DFT results

Formula	Symmetry	Case	observed	Theory	Remark	Work function [eV]
α-TiO	C2/m	(100) surface, 14.1 Å film	TiO (phase not stated): work function 4.7 eV (photoemission spectroscopy)	rev-vdW-DF2	-	2.9
VTiSi4	#11	(010) surface, thickness t = 3.6 Å	-	DFT (PBE)	-	4.4
PbCdPt	#216	(110) surface, thickness t = 4.6 Å	-	DFT (PBEsol)	-	4.0
TiHfGe2Si2	#5	(100) surface, thickness t = 4.4 Å	-	RPBE	-	4.0
ordered W0.5Mo0.5Si2	#141	(001) surface, thickness t = 11.7 Å	-	DFT (PBEsol)	-	4.5
HfGe2	-	(001) film, about 9 Å thick, with Nb for the outermost Hf	-	DFT-LDA	-	4.6
AgCa	#63	(001) surface, thickness t = 11.7 Å	-	r²SCAN+rVV10	-	3.2
NbTiSiGe	#8	(010) surface, thickness t = 7.2 Å	-	WC	-	4.2
ZrSnSe4	P2/m	sheet, 2 layers	-	DFT-LDA	-	6.0
FeCo	#187	(11-20) surface, thickness t = 6.2 Å	-	DFT (PBE)	doubtful	4.4
SnPbTl2Te4	-	(100)-oriented film, ~7 Å slab cut parallel to {0001} of the hexagonal parent structure, with Rb occupying the outermost Tl sites	-	DFT (PBEsol)	-	1.7
WNbS4	-	isolated sheet	-	DFT (PBE)	-	5.9
NiAs-type nickel antimonide	-	(10-10) surface, thickness t = 10.3 Å	-	DFT-LDA	-	4.6
WGe2	I4/mmm	(001) surface, 4.1 Å film	-	DFT (PBE)	-	4.5
NiTiS2	#44	(010) surface, thickness t = 11.2 Å	-	r2SCAN meta-GGA	-	5.1
NiVSi	#216	(110) surface, thickness t = 9.6 Å	-	DFT (PBE)	-	4.7